SevenNet-l3i5 (machine-learned potential) gives Ni$_{2}$GeSi(010) surface (space group P2$_{1}$/m) (5.1 Å thin film) a surface energy of 1.32 J/m2.